Calculated properties

Crystal  Space group  Case  Functional  Remark  Result
Y2Mo4O15  P21/c  neutral Mo vacancy, site 4e at 0.12 0.1 0.16, Mo-rich  DFT-r2SCAN  -  formation energy before relaxation 17.55 eV; total magnetic moment change ΔM 2 μB
Y5TiN6  #12  neutral nitrogen vacancy defect, 8j site at (0.24, 0.34, 0.74), N-rich conditions  DFT-r2SCAN  -  formation energy before relaxation 4.43 eV; total magnetic moment change ΔM 0.0 μB
Ag6SiO4(SO4)  #141  neutral silver vacancy defect, 8e site (0, 0.25, 0.11), under Ag-rich conditions  DFT-r2SCAN  -  formation energy before relaxation 0.73 eV
UFe2B6  #71  neutral iron vacancy defect, in the iron-rich limit  DFT-r2SCAN  -  formation energy before relaxation 2.12 eV; total magnetic moment change ΔM 3.1 μB
Ta2NiSe7  #12  neutral nickel vacancy defect, in the nickel-rich limit  r2SCAN+rVV10  -  formation energy before relaxation 2.52 eV; total magnetic moment change ΔM 0.0 μB
Sc7Te  Cmcm  neutral Sc vacancy, site 8f at 0 0.48 0.11, Sc-rich  DFT-r2SCAN  ends as Te on Sc's site beside a vacancy of Te  formation energy before relaxation 2.00 eV; total magnetic moment change ΔM 3.6 μB
CrSi  #198  neutral silicon vacancy defect, in the silicon-rich limit  DFT-r2SCAN  -  formation energy before relaxation 2.54 eV; total magnetic moment change ΔM 1.7 μB
TiO  #189  neutral oxygen vacancy defect, in the oxygen-rich limit  r2SCAN+U  -  formation energy before relaxation 6.16 eV; total magnetic moment change ΔM 0.0 μB